{"compound": "Pt(001)/P4mm-BaTiO3(001)/Pt(001) junction in short circuit", "system": "17 cation planes thick, ending in BaO, at -1% biaxial strain, fcc Pt strained to fit the film, abrupt single-domain model, at the interface that the polarization points toward", "method": "r2SCAN+rVV10", "remark": "not checked against measurements", "areal density of contacts between barium in the film and platinum in the electrode [per nm²]": 32.4, "shortest Ba(film)–Pt(electrode) distance [Å]": 3.15, "mean interfacial bond length between film Ba and electrode Pt [Å]": 3.97}